{"formula": "Rh (fcc) sigma-9 (221)[1-10] symmetric tilt boundary containing F", "case": "Γ = 1/0.87 atoms/nm²", "xc": "r²SCAN", "remark": "not checked against measurements; the host has moments that may be an artifact", "E(solute at its most stable site on either fracture surface) − E(solute on a substitutional site in bulk Rh) [eV]": -4.03}
{"formula": "Ru segregant at the O-terminated Rh(111)/SiO2(0001) coincidence interface (SiO2 as α-quartz)", "case": "interfacial solute density of one atom per 0.81 nm², 13:4 surface cells in coincidence at 13.9°, SiO2 side strained by -1.5% and -1.5%", "xc": "r²SCAN", "remark": "not checked against measurements; an idealized interface, with no sites tried inside the SiO2; the host has moments that may be an artifact; the fracture surfaces are metastable; the bare oxygen-rich face may have a lower form", "fracture-surface segregation energy of a solute in Rh, from a bulk substitutional site to the Rh fracture surface, negative if bound [eV]": 0.02}